First-principles data

Q: What does binary-encounter-Bethe (BEB) theory on G0W0 levels//ωB97X-D3(BJ) give for gaseous Bi(OtBu) (name: (tert-butoxo)bismuth) (remark: not checked against measurements)?
A: The total ionization cross section at an incident electron energy of 8 eV is 0.0684 Å², the total ionization cross section at an incident electron energy of 10 eV is 0.787 Å², the total ionization cross section at an incident electron energy of 12 eV is 1.78 Å², the total ionization cross section at an incident electron energy of 15 eV is 3.88 Å², the total ionization cross section at an incident electron energy of 20 eV is 8.07 Å² and the total ionization cross section at an incident electron energy of 30 eV is 13.8 Å².

Q: What does binary-encounter-Bethe (BEB) theory on G0W0 levels//ωB97X-D3(BJ) give for gaseous Mo(EtCp)(CO) (name: carbonyl(ethylcyclopentadienyl)molybdenum) (remark: not checked against measurements)?
A: The total ionization cross section at an incident electron energy of 8 eV is 0.863 Å², the total ionization cross section at an incident electron energy of 10 eV is 2.34 Å², the total ionization cross section at an incident electron energy of 12 eV is 4.03 Å², the total ionization cross section at an incident electron energy of 15 eV is 7.32 Å², the total ionization cross section at an incident electron energy of 20 eV is 13.4 Å² and the total ionization cross section at an incident electron energy of 30 eV is 21.6 Å².

Q: What does binary-encounter-Bethe (BEB) theory on G0W0 levels//ωB97X-D3(BJ) give for gaseous Co(tBu-dad) (name: (1,4-di-tert-butyl-1,4-diazabutadiene)cobalt) (remark: not checked against measurements; a ground state's spin is unsure)?
A: The total ionization cross section at an incident electron energy of 8 eV is 0.771 Å², the total ionization cross section at an incident electron energy of 10 eV is 1.81 Å², the total ionization cross section at an incident electron energy of 12 eV is 3.22 Å², the total ionization cross section at an incident electron energy of 15 eV is 7.14 Å², the total ionization cross section at an incident electron energy of 20 eV is 15.4 Å² and the total ionization cross section at an incident electron energy of 30 eV is 27.2 Å².

Q: What does binary-encounter-Bethe (BEB) theory on Hartree-Fock orbitals with an ωB97M-V threshold give for gaseous Fe(CO) (name: carbonyliron) (remark: not checked against measurements; a ground state's spin is unsure)?
A: The total ionization cross section at an incident electron energy of 8 eV is 0.549 Å², the total ionization cross section at an incident electron energy of 10 eV is 1.29 Å², the total ionization cross section at an incident electron energy of 12 eV is 1.89 Å² and the total ionization cross section at an incident electron energy of 15 eV is 2.56 Å².